Computed values

Calculations on CuAlTeSe (I212121, No. 24) with r2SCAN + spin-orbit coupling (remark: The undoped crystal's own electrons and holes change the coefficient by 10 μV/K or more up to 10¹⁸ per cm³ at 900 K, and the second set's often at heavier doping and lower temperature too. Those values hang on the gap, and on giving electrons and holes the same relaxation time. r2SCAN usually makes a gap too narrow. HSE06 gives these bands a gap of 1.70 eV) yield an intrinsic carrier concentration n_i at T = 600 K of 4.9e+14 cm⁻³ and an intrinsic carrier concentration n_i at T = 900 K of 4.2e+16 cm⁻³.
Calculations on holes in InSeF (C2/m, No. 12) with HSE06 + spin-orbit coupling yield a largest ratio of power factor to scattering time at 300 K of 15 ×10¹⁰ W/(m K² s), a largest ratio of power factor to scattering time at 600 K of 33 ×10¹⁰ W/(m K² s) and a largest ratio of power factor to scattering time at 900 K of 44 ×10¹⁰ W/(m K² s).
Calculations on holes in ScTaO4 (C2/c) with r2SCAN + spin-orbit coupling yield a Seebeck coefficient at 900 K and a carrier concentration of 1e+18 cm⁻³ of 817 μV/K, a Seebeck coefficient at 900 K and a carrier concentration of 1e+19 cm⁻³ of 619 μV/K, a Seebeck coefficient at 900 K and a carrier concentration of 1e+20 cm⁻³ of 421 μV/K and a Seebeck coefficient at 900 K and a carrier concentration of 1e+21 cm⁻³ of 227 μV/K.
With r²SCAN, we obtain for ordered Mg0.25Zn0.75Se (P-43m, No. 215) (temperature: 600 K) a frequency ω at which the normalized cumulative κ_L reaches 50% of 45 cm^-1 and a frequency ω at which the normalized cumulative κ_L reaches 90% of 95 cm^-1.